HCOOH* → CHOH* + O* on Mo(110) already carrying 4.5 × 10¹⁴ N(CH3)2/cm², 1.12 nm² cell
functional: harmonic transition-state theory on RPBE//rev-vdW-DF2
remark: the layer rearranges into a higher form than its reference, and a lower one may exist; the reactant is unbound in this method, so this means little
log10 of the forward rate coefficient in s⁻¹ at 200 °C: 9.5
log10 of the forward rate coefficient in s⁻¹ at 300 °C: 10.1
log10 of the forward rate coefficient in s⁻¹ at 400 °C: 10.6

lone titanium adatom on otherwise adsorbate-free β-Mo2N(001)
functional: rev-vdW-DF2
remark: the same calculation in r2SCAN+rVV10 missed its lab check on barriers
hopping barrier along the easiest diffusion direction: 0.533 eV

gaseous Ga(CH2CHCH2)(CH3)2
functional: ωB97X-D3(BJ)
μ_tot: 0.37 D

wurtzite GaN, Cd_Ga-P_N complex, charge 0, spin 1/2, about Cs symmetry, nucleus: N with 4 Ga at 1.94 to 1.96 Å, 3.17 Å from the atom with the most spin, mean of 2 alike
functional: HSE06
¹⁴N Fermi contact hyperfine constant: 6.30 MHz
nitrogen-14 anisotropic hyperfine parameter (A∥ − a)/2: 2.51 MHz
¹⁴N quadrupole coupling constant e²qQ/h: 0.40 MHz
quadrupole asymmetry parameter: 0.67
N↑ − N↓ in the atom's Voronoi cell: 0.048 electrons
site-projected net spin of s character (PAW sphere): 0.003 electrons

insertion reaction Al(CH3)3 + SiHCl → Al(SiHClCH3)(CH3)2 in the gas phase
functional: ωB97X-D3(BJ)
remark: an atom bridges the metal and another atom in the product
Hirshfeld charge on Al in the product: 0.40 e
Hirshfeld charge on Si in the product: 0.19 e

single N2 molecule in an interstitial position in amorphous 1:2 Ga-Zn oxide, at a site beside a void where it rests at charge 0 as an N2 molecule, with N bonded to Zn at 2.42 Å, and N bonded to no metal, Fermi level at the conduction band minimum, against N2 gas
functional: r2SCAN
remark: a learned potential made the glass; not checked against measurements; without dispersion; one site in one model
formation energy of the defect in the 0 charge state: 0.57 eV

amorphous In-Ga-Zn-O (In:Ga:Zn = 2:1:2), O atom (neighbours Ga at 1.91 Å (which has 3 O), Ga at 1.98 Å (5 O), Zn at 2.03 Å (4 O), In at 2.29 Å (6 O); 2.97 Å from the defect) at an O vacancy (charge 0; the missing O was bonded to 1 In, 1 Ga and 1 Zn; nearest metals Ga at 1.6 Å, In at 1.6 Å, Zn at 2.0 Å, In at 3.3 Å and Zn at 3.4 Å), 1 eV broadening, energy scale calibrated to ZnO's measured peak
functional: LAK with a full core hole on r²SCAN geometries
remark: not checked against measurements; a learned potential made the glass
peak absorption cross section at the oxygen K edge (1st peak out of 4): 0.89 Mb
O K-edge XAS peak cross-section (peak 2 of 4): 0.64 Mb
O K-edge absorption cross section at the 3rd of 4 peaks: 0.82 Mb
O K-edge XAS intensity at the top of peak 4 of 4 (as a cross section): 0.83 Mb

am-Al2O3 with a surface OH concentration of 7.2 per nm², Hf atom (bonded to 4 N, and to O of the surface) of intact adsorbed Hf(NEtMe)4, coverage 0.45 per nm²
functional: PBEsol ΔSCF on r²SCAN+rVV10 geometries
remark: its lab check passed, but had no case like this; one small patch, and a learned potential made the glass; the surface is metastable, as it has a lower form; its calibration, in a metal, may not carry over; at best metastable, as a reacted form is lower; less sure for a transition metal in a compound
Hf 4f7/2 binding energy (referenced to the vacuum level of the adsorbate-free surface, calibrated to one measured line): 20.56 eV

single Pt adatom on 3% biaxially tensile-strained Cu(110)
functional: r²SCAN+rVV10
remark: not checked against measurements; the adatom is metastable, as it's lower once it enters or rearranges the surface
hopping barrier along the easiest diffusion direction: 0.484 eV
ΔE_hop, second easiest direction: 1.893 eV
activation energy for adatom exchange with a surface atom: 0.382 eV

Si-I, S_Si-H_i complex, charge 0, spin 1/2, about C3v symmetry, nucleus: Si with 4 Si at 2.35 to 2.36 Å, 5.88 Å from the atom with the most spin, mean of 3 alike
functional: HSE06
remark: the cell is far too small for this state
N↑ − N↓ in the atom's Voronoi cell: 0.004 electrons
site-projected net spin of s character (PAW sphere): 0.002 electrons
integrated p spin density inside the atomic PAW sphere: 0.001 electrons

MgZnSe2 (space group P-4m2, no. 115), Cu_Mg center, an ordered alloy
functional: r²SCAN+rVV10 with HSE06 band edges
remark: this method missed its lab check
q_max (stable charge states): 1 e
lowest thermodynamically stable charge state: -1 e

amorphous Ga2O3, O atom (bonded to 3 Ga; 2.70 Å from the defect) (the lower in coupling of 2 such) at interstitial H (charge -1; as H on metal; nearest metals Ga at 1.6 Å, Ga at 2.0 Å, Ga at 2.7 Å, Ga at 2.9 Å and Ga at 2.9 Å)
functional: LAK on r²SCAN geometries
remark: such values missed their lab check; a learned potential made the glass; usually not the lowest form at this charge
¹⁷O quadrupole coupling C_Q (eQV_zz/h): 4.98 MHz

two-dimensional SiTe monolayer with the SnS-type lattice, in a form that is relaxed from a start with the two planes slid opposite ways, and the metals close together between the chalcogens, on the polar form's lattice
functional: LDA
remark: not checked against measurements; the gap closes away from the polar form, so it's sensitive to the k-mesh; the gap closes, so it's sensitive to the k-mesh
E_tot w.r.t. the polar form: -443.37 meV per 4-atom cell

polar o-Hf0.5Zr0.5O2 co-doped on the cation sublattice with Sc (6.25%) and P (6.25%), stress-free, one quasi-random Hf14Zr14Sc2P2O64 cell, single domain, axis 1 the long one and 3 along the polarization as counted from fluorite
functional: r²SCAN+rVV10
remark: not checked against measurements; linear only in small strains; functionals disagree widely
d33,f of a substrate-clamped film along the c axis: -1.37 pm/V

Ir(hfac)(CO)2* → Ir(hfac)(CO)* + CO* on Ir(211) + 5.5 H/nm², 1.82 nm² cell, hfac: hexafluoroacetylacetonate
functional: rev-vdW-DF2
iridium-carbon distance in the activated complex (bond being broken): 2.35 Å
ν‡ (magnitude of the imaginary frequency, fixed slab): 152 cm⁻¹
q_Bader(ads) at the TS: -0.65 e
zero-point energy contribution to the forward activation barrier: -0.01 eV

the transition state of the gas-phase ligand exchange RhCl(CO)2 + GeH4 → RhH(CO)2 + GeH3Cl, singlet path, step 2 of 2
functional: ωB97X-D3(BJ)
Rh–Cl distance (bond broken in the reaction): 2.43 Å
Mayer bond order for the rhodium–chlorine bond that undergoes cleavage in the reaction: 0.50
Ge–H distance (bond broken in the reaction): 3.68 Å
Mayer bond order for the germanium–hydrogen bond that undergoes cleavage in the reaction: 0.00
rhodium–hydrogen distance for the bond that the reaction forms: 1.56 Å
Mayer bond order of the new Rh–H bond made by the reaction: 0.87

Al(CH3CH(CH2)CH3)(Me-amd) adsorbed on Al-terminated Ni2Al3(10-11), Me-amd: N,N'-dimethylacetamidinate
functional: RPBE//rev-vdW-DF2
remark: the same calculation in rev-vdW-DF2 missed its lab check
formation energy relative to Al(s), CH4(g), NH3(g) and H2(g): 6.82 eV

MgZnO2 (space group Pmc2_1, no. 26), Pt_Mg center, an ordered alloy, in the growth that favours it most, with chemical potentials relative to the elements of 0 eV for Pt and -4.79 eV for Mg
functional: r²SCAN with HSE06 band edges
remark: the host itself is unstable; the chemical potentials are unsure; not checked against measurements
defect formation energy ΔHD,q (q = +2, EF = EV): -0.50 eV
defect formation energy ΔHD,q (q = +1, EF = EV): 0.82 eV
defect formation energy ΔHD,q (q = 0, EF = EV): 2.96 eV
defect formation energy ΔHD,q (q = -1, EF = EV): 5.87 eV
defect formation energy ΔHD,q (q = -2, EF = EV): 9.48 eV
E_form (EF at midgap): 2.75 eV

elementary step CNH2* + * → NH2* + C* on Pt(111)
functional: rev-vdW-DF2
remark: this method missed its lab check
activation barrier relative to the adsorbed reactant: 2.07 eV

diffusion of the pair of substitutional Mo and a vacancy on Si sites along the Σ11 (113)[1-10] symmetric tilt grain boundary in fluorite NiSi2
functional: RPBE
remark: not checked against measurements; not relaxed in its magnetic state
migration barrier along the easiest direction, referenced to bulk: -0.62 eV
migration barrier in the easiest direction minus the bulk's, plus the segregation energy: -1.00 eV

the gas-phase dissociation WCl5(SMe)⁺ (rearranged) → WCl5 + SMe⁺ (rearranged)
functional: ωB97M-V//ωB97X-D3(BJ)
remark: not checked against measurements; far from the other functionals
reaction energy for dissociation at 0 K: 0.63 eV

α-cristobalite SiO2(101) with 4.9 single silanols per nm², reaction O-Si(SiCl3)Cl(OH)* + H2O → O-Si(SiCl3)(OH)2* + HCl (co-reactant's ligand exchange; following O-H* + Si2Cl6 → O-Si(SiCl3)Cl2* + HCl and then O-Si(SiCl3)Cl2* + H2O → O-Si(SiCl3)Cl(OH)* + HCl; the grafted Si is bonded to one O of the surface; SiCl3 = trichlorosilyl), 1.63 nm² cell
functional: transition-state theory on HSE06-D3(BJ)//r²SCAN+rVV10 with a ωB97M-V cluster correction
remark: r2SCAN+rVV10 missed its lab check on barriers; a higher saddle may lie on the way; a lower path may exist
log10 of the pseudo-first-order rate constant (s⁻¹) for reaction of a free site with the gas at 1 Torr and 100 °C: -6.7
log10 of the pseudo-first-order rate constant (s⁻¹) for reaction of a free site with the gas at 1 Torr and 200 °C: -5.1
log10 of the pseudo-first-order rate constant (s⁻¹) for reaction of a free site with the gas at 1 Torr and 300 °C: -4.1
log10 of the pseudo-first-order rate constant (s⁻¹) for reaction of a free site with the gas at 1 Torr and 400 °C: -3.4
log10 of the rate constant (s⁻¹) for reaction from the adsorbed state at 100 °C: -5.2
log10 of the rate constant (s⁻¹) for reaction from the adsorbed state at 200 °C: -1.7

gaseous ZrCl3(NiPr2), name: trichloro(diisopropylamido)zirconium
functional: ωB97M-V//ωB97X-D3(BJ)
E(cation, optimized) − E(cation, neutral geometry): -0.56 eV
E(anion//anion) − E(anion//neutral): -0.57 eV

polar orthorhombic (Pca21) HfO2 with Y on 12.5% of the cation sites, Ti on 6.25% of the cation sites and compensating vacancies on 3.12% of the O sites, stress-free, one quasi-random Hf26Y4Ti2O62 cell, uniform polarization reversal with the polar and spacer layers swapping roles
functional: HSE06 on r²SCAN+rVV10 geometries
remark: not checked against measurements; the polar phase is strongly distorted
switching barrier Eb: 55.9 meV per formula unit

IrO2 (space group P4_2/mnm, no. 136), rutile-type structure, in shear on (010) along [001], other stresses relaxed
functional: r2SCAN
remark: run without spin, though a magnetic state lies lower at the highest stress
smallest iridium–oxygen separation at maximum stress between atoms that were neighbours at zero strain: 1.91 Å
length of the longest original Ir–O bond at the stress maximum: 2.19 Å

In in place of one Ti atom 5.1 Å below the Si/Ti-terminated TiSi(210) surface, axes b < c < a
functional: rev-vdW-DF2
remark: this method missed its lab check on pure metals
formation energy of substitutional In at the Ti site relative to InH3(g) − 3/2 H2(g) and Ti(s): 1.95 eV

Er-doped, O-deficient tetragonal ZrO2 (P42/nmc) with Er on 6.25% of cation sites and compensating vacancies on 1.56% of O sites, clamped to the polar phase's (001) plane at +2% biaxial strain, in its own lowest orientation, one quasi-random Zr30Er2O63 cell
functional: r2SCAN
remark: the same calculation in r2SCAN+rVV10 missed its lab check; the tetragonal cell is distorted, and is tetragonal only on average
film energy relative to the polar orthorhombic phase (Pca2_1) film: 2.1 meV per formula unit

monoclinic HfO2, Ti_Hf-Li_i complex, charge -1, spin 1, about C1 symmetry, nucleus: O with 3 Hf at 2.09 to 2.18 Å and 1 Ti at 2.19 Å, 2.19 Å from the atom with the most spin
functional: r²SCAN on HSE06 geometries
N↑ − N↓ in the atom's Voronoi cell: 0.036 electrons

rhombohedral LaAlO3 (space group R-3c, no. 167), Ru_La center
functional: r2SCAN
remark: this charge state isn't settled
net atomic charge of Ru from Bader analysis, defect charge state +3: 2.11 e

the reaction AlH3Cl* + ZrCl3* → ZrHCl3* + AlH2Cl* on Al-terminated D023-ZrAl3(110)
functional: harmonic transition-state theory on optB88-vdW//rev-vdW-DF2
remark: the same calculation in rev-vdW-DF2 missed its lab check on barriers
log10 of the forward rate constant in s⁻¹ at 200 °C, per site at unit coverages: 12.3
log10 of the forward rate constant in s⁻¹ at 300 °C, per site at unit coverages: 12.5
log10 of the forward rate constant in s⁻¹ at 400 °C, per site at unit coverages: 12.6
log10 of the backward rate constant in site⁻¹ s⁻¹ at 300 °C and unit coverages: 5.2

amorphous oxide of In and Ga in the atomic ratio 1:1, Ga atom (bonded to 4 O; 3.71 Å from the defect) at an O vacancy holding two H (charge +2; as one H on metal and a hydroxyl; the missing O was bonded to 2 In and 1 Ga; nearest metals Ga at 1.8 Å, In at 2.3 Å, In at 2.9 Å, In at 3.7 Å and Ga at 3.7 Å)
functional: r2SCAN
remark: such values missed their lab check; a learned potential made the glass; the sign means little, as η is near 1
gallium-71 quadrupolar coupling C_Q: 18.1 MHz
η (EFG): 0.93

clean Cu2O(111) surface, surface O atom (bonded to 2 Cu, and to Si of the adsorbate; 0.1 Å above the adsorbate-free surface's top heavy atom) beside reacted Si2H6 (split into SiH3 (on Cu and O) and SiH3 (on Cu)), coverage 0.81 per nm²
functional: r²SCAN ΔSCF on r²SCAN+rVV10 geometries
remark: its lab check passed, but had no case like this; another termination may be more stable; the surface is metastable, as it has a lower form; includes a rearrangement of the slab; other products may be lower
O 1s binding energy (referenced to the vacuum level of the adsorbate-free surface, calibrated to one measured line): 536.28 eV
ΔBE(O 1s) vs. the substrate peak: 0.54 eV
initial-state contribution to the O 1s core-level shift relative to the substrate peak: -0.25 eV
ΔBE_final(O 1s) vs. substrate peak: 0.79 eV